Computed values

[optB86b-vdW] KTlO [C2/m]: density = 6.20 g/cm3, energy above the lowest-energy combination of other phases = -81 meV atom⁻¹
[r2SCAN+rVV10] AcNbO₄ [I4₁/a]: density = 7.03 g/cm3, energy above the lowest-energy combination of other phases = -99 meV atom⁻¹, atomization energy per atom = 7.13 eV atom⁻¹
[r²SCAN] ε-dititanium nitride [P4₂/mnm]: density = 4.95 g/cm3, energy above the lowest-energy combination of other phases = -52 meV atom⁻¹, atomization energy per atom = 6.18 eV atom⁻¹, Fermi-level density of states = 0.45 per eV per atom; vs experimental value: density 4.91 g/cm³ (X-ray density)
[r²SCAN] BaLaZnRuO₆ [P1]: density = 6.99 g/cm3, energy above the lowest-energy combination of other phases = 20 meV atom⁻¹, atomization energy per atom = 5.43 eV atom⁻¹